Calculated properties

[PBEsol+DMFT] Hf4PdPt3Ge4 (P-43m): largest paramagnetic-state d-shell local moment at long times = 0.000 μ_B, largest instantaneous d-shell magnetic moment = 0.844 μ_B
[PBEsol+DMFT] Mn₂PrGe₂ (I4/mmm): largest paramagnetic-state d-shell local moment at long times = 2.297 μ_B, largest instantaneous d-shell magnetic moment = 2.845 μ_B
[PBEsol+DMFT] PdRb₂S₂ (Immm), +1% uniaxial strain along [100]: largest paramagnetic-state d-shell local moment at long times = 0.008 μ_B, largest instantaneous d-shell magnetic moment = 0.789 μ_B
[PBEsol+DMFT] PbMnF6 (R-3): largest paramagnetic-state d-shell local moment at long times = 2.969 μ_B, largest instantaneous d-shell magnetic moment = 3.118 μ_B
[PBEsol+DMFT] NaMgRhH6 (F-43m): largest paramagnetic-state d-shell local moment at long times = 0.025 μ_B, largest instantaneous d-shell magnetic moment = 1.048 μ_B
[PBEsol+DMFT] α-molybdenum monoboride: largest paramagnetic-state d-shell local moment at long times = 0.025 μ_B, largest instantaneous d-shell magnetic moment = 1.717 μ_B, effective mass enhancement = 1.080
[PBEsol+DMFT] BaZn2Ni (R3m): largest paramagnetic-state d-shell local moment at long times = 0.040 μ_B, largest instantaneous d-shell magnetic moment = 0.862 μ_B, effective mass enhancement = 1.077
[PBEsol+DMFT] SnCoMg₂ (P6₃/mmc), +1% uniaxial strain along [11-20]: largest paramagnetic-state d-shell local moment at long times = 0.218 μ_B, largest instantaneous d-shell magnetic moment = 1.321 μ_B, effective mass enhancement = 1.379
[PBEsol+DMFT] SbRh₃ (Pm3̄m), on the lattice of VRh3: largest paramagnetic-state d-shell local moment at long times = 0.027 μ_B, largest instantaneous d-shell magnetic moment = 1.195 μ_B, effective mass enhancement = 1.118
[PBEsol+DMFT] ZnAl₂V₂ (P1̄): largest paramagnetic-state d-shell local moment at long times = 0.396 μ_B, largest instantaneous d-shell magnetic moment = 1.962 μ_B, effective mass enhancement = 1.381
[PBEsol+DMFT] CrC (chromium monocarbide) (Fm3̄m): largest paramagnetic-state d-shell local moment at long times = 0.707 μ_B, largest instantaneous d-shell magnetic moment = 2.025 μ_B, effective mass enhancement = 1.743
[PBEsol+DMFT] Cu₃Nb₄ (P6/mmm): largest paramagnetic-state d-shell local moment at long times = 0.129 μ_B, largest instantaneous d-shell magnetic moment = 1.775 μ_B, effective mass enhancement = 1.109
[PBEsol+DMFT] Pd₆WTa (Cmmm): largest paramagnetic-state d-shell local moment at long times = 0.025 μ_B, largest instantaneous d-shell magnetic moment = 0.781 μ_B, effective mass enhancement = 1.016
[PBEsol+DMFT] GaVTa (Imma): largest paramagnetic-state d-shell local moment at long times = 0.248 μ_B, largest instantaneous d-shell magnetic moment = 1.865 μ_B, effective mass enhancement = 1.167
[PBEsol+DMFT] AlNb₂C (R3̄m): largest paramagnetic-state d-shell local moment at long times = 0.099 μ_B, largest instantaneous d-shell magnetic moment = 1.697 μ_B, effective mass enhancement = 1.083
[PBEsol+DMFT] RuHf₂ (P4/mmm): largest paramagnetic-state d-shell local moment at long times = 0.038 μ_B, largest instantaneous d-shell magnetic moment = 1.456 μ_B, effective mass enhancement = 1.025
[PBEsol+DMFT] CoBr₃ (cobalt(III) bromide) (C2/m): largest paramagnetic-state d-shell local moment at long times = 0.031 μ_B, largest instantaneous d-shell magnetic moment = 1.229 μ_B
[PBEsol+DMFT] GaMnSi (I4/mmm), +1% biaxial strain in the (001) plane: largest paramagnetic-state d-shell local moment at long times = 0.283 μ_B, largest instantaneous d-shell magnetic moment = 1.823 μ_B, effective mass enhancement = 1.297
[PBEsol+DMFT] B2 RhAl (Pm-3m), +1% uniaxial strain along [110]: largest paramagnetic-state d-shell local moment at long times = 0.055 μ_B, largest instantaneous d-shell magnetic moment = 1.122 μ_B, effective mass enhancement = 1.071
[PBEsol+DMFT] Ta3W2Ti (P3m1): largest paramagnetic-state d-shell local moment at long times = 0.216 μ_B, largest instantaneous d-shell magnetic moment = 1.601 μ_B, effective mass enhancement = 1.057
[PBEsol+DMFT] CrTaC (P3m1): largest paramagnetic-state d-shell local moment at long times = 0.218 μ_B, largest instantaneous d-shell magnetic moment = 1.940 μ_B, effective mass enhancement = 1.231
[PBEsol+DMFT] Ta2CrCo3 (R-3m): largest paramagnetic-state d-shell local moment at long times = 0.436 μ_B, largest instantaneous d-shell magnetic moment = 2.035 μ_B, effective mass enhancement = 1.329
[PBEsol+DMFT] Pt₆TiMg (P4/mmm): largest paramagnetic-state d-shell local moment at long times = 0.000 μ_B, largest instantaneous d-shell magnetic moment = 1.560 μ_B, effective mass enhancement = 1.007
[PBEsol+DMFT] Co₇Rh (Fm3̄m), on the lattice of RhCu7: largest paramagnetic-state d-shell local moment at long times = 1.086 μ_B, largest instantaneous d-shell magnetic moment = 1.717 μ_B, effective mass enhancement = 2.707